First-principles data

| Formula | Symmetry | System | Theory | Remark | Result |
|---|---|---|---|---|---|
| (0 0 1) AgVTeO5 surface | P21/c, monoclinic | top layer 2 O, then V | r²SCAN | - | calculated surface band gap 2.21 eV |
| Bi2In4S9 | P-3c1, trigonal | Pb replacing Bi (PbBi), in the growth regime where the defect forms most readily | r2SCAN with HSE06 band edges | - | E_f(q = -1, EF = E_VBM) 1.31 eV |
| (1 1 1) Sm3Tl5 surface | Cmcm, orthorhombic | top layer Sm, then Sm and 2 Tl | r²SCAN | - | work function Φ 3.52 eV |
| Nb3Te0.25Pb0.75 | Pm-3n, cubic | configurationally random alloy | r²SCAN | - | atomic volume 18.9 Å³/atom |
| ZnTe | F-43m | Se migration by the vacancy mechanism, zinc-blende, on Te's site, paired with a vacancy of Te, charge 0 | r²SCAN | - | 3D migration energy barrier Em 2.02 eV; highest transition state energy for dopant hopping 1.77 eV |
| tetragonal BaTiO3 | P4mm | Cr on Ba's site | DD-RSH-CAM | further charges may be stable; By its imaginary polar vibration the perfect crystal would distort at 0 K, and these numbers are for the undistorted form | emission bandwidth at 300 K for hole capture by a center of charge 0 0.70 eV |
| tetragonal silver indium selenide | - | In vacancy (VIn), in the growth regime where the defect forms most readily | r2SCAN+rVV10 with HSE06 band edges | - | formation energy with the Fermi level at midgap 2.16 eV |
| (3 1 1) half-Heusler yttrium platinum antimonide surface | - | top layer a half-occupied layer of Y, then Sb, from the bulk band edges | r²SCAN | - | E_vac − E_VBM 3.10 eV |
| chromium(III) sulfate (Cr2(SO4)3) | R-3, rhombohedral | (0001) facet, top layer Cr, then 3 O, from the bulk band edges | r2SCAN+U | - | E_vac − E_CBM 4.79 eV |
| Ag6W3O8(TeO3)4 | C2/c, monoclinic | Ag vacancy (VAg), Wyckoff site 8f, x = 0.18, y = 0.18, z = 0.98, chemical potentials fixed by the decomposition phases | r2SCAN with HSE06 band edges | further charges may be stable | formation energy with the Fermi level at midgap -0.27 eV |
| CsK2Ho(PO4)2 | P-3m1, trigonal | Ba replacing Cs (BaCs) | HSE06 | further charges may be stable; 4f levels left out | trap level Et − Ev (−/+) 5.86 eV; trap depth Ec − Et (−/+) 0.95 eV |
| Ti7WN8 | Fm-3m | (110) surface, ending in Ti3WN4 over Ti4N4 and, on the other side, ending in Ti4N4 over Ti3WN4 | r²SCAN | - | avg. surface energy γs 2.79 J/m2; average tensile surface stress (τ11 + τ22)/2 1.2 N/m |
| jadeite (NaAlSi2O6) | C2/c | (100) surface, ending in half a plane of NaAl over O | r²SCAN | - | average surface stress (fxx + fyy)/2 (positive in tension) -3.6 N/m |
| Sr3Ga2P4 | C2/c | (110) surface, ending in Sr over P, from the bulk band edges | r²SCAN | - | E_vac − E_CBM 1.65 eV |
| (0 0 1) Mg4Te3Se surface | P-4m2, tetragonal | top layer a half-occupied layer of Mg, then Te, Mg, Te, Mg and Se, from the bulk band edges | r2SCAN+rVV10 | - | E_vac − E_CBM 3.10 eV |
| Zn2MoO4(TeO3) | P21, monoclinic | (0 0 1) facet, top layer Te, then O, from the bulk band edges | r²SCAN | - | E_vac − E_VBM 7.02 eV |
| (1 0 0) GdNiIn2 surface | Cmcm, orthorhombic | top layer GdNiIn2, then GdNiIn2 | r²SCAN | - | surface energy γ 1.28 J/m2 |
| RbZn4(BO3)3 | P2/c | (001) surface, ending in half a plane of RbBO over O | r²SCAN | - | outward relaxation of surface Rb atoms relative to the slab center -0.24 Å; outward relaxation of surface B atoms relative to the slab center -0.45 Å; outward relaxation of surface O atoms relative to the slab center -0.04 Å |
| AgMg2InS4 | I-42m, tetragonal | Mg antisite on the In site (MgIn), in the growth regime where the defect forms most readily | r2SCAN with HSE06 band edges | - | formation energy with the Fermi level at midgap 0.50 eV |
| V3Si0.5Ga0.5 | Pm-3n, cubic | configurationally random alloy | r²SCAN | - | mean absolute spin magnetic moment within V atomic spheres 0.54 μB |
| Ta4SiTe4 | Pbam, orthorhombic | neutral Te vacancy (VTe), 4g position, fractional coordinates 0.18, 0.81, 0, Te-rich chemical potential | r2SCAN+rVV10 | - | formation energy of the unrelaxed defect 2.91 eV; net magnetic moment change Δμ 0.0 μB |
| 3R-molybdenum ditelluride | R3m, rhombohedral | Ta replacing Mo (TaMo), in the growth regime where the defect forms most readily | r2SCAN+rVV10 with HSE06 band edges | - | E_f(q = 0, EF = E_VBM) 0.36 eV; E_f(q = -1, EF = E_VBM) 0.44 eV |
| (0001) InGeS3 surface | P-31m, trigonal | top layer 3 S, then Ge | r2SCAN+rVV10 | - | outward relaxation of surface S atoms relative to the slab center 0.00 Å |
| (1 0 1) Ba4CaMg surface | P4/mmm, tetragonal | top layer Ba, then Ba and CaMg | r²SCAN | - | work function Φ 2.39 eV |